Calculated properties

Compound & Space group & Theory & Remark & Result \\
\hline
tetragonal Ag1 Te1 Tl1 & #129 & vdW-DF3-opt2 & doubtful: it includes the strain energy of another functional's geometry & relative energy vs. the Pnma polymorph 15.81 meV/atom \\
monoclinic Bi1 S3 Sc1 & #11 & r2SCAN meta-GGA & - & computed band-gap energy 1.86 eV \\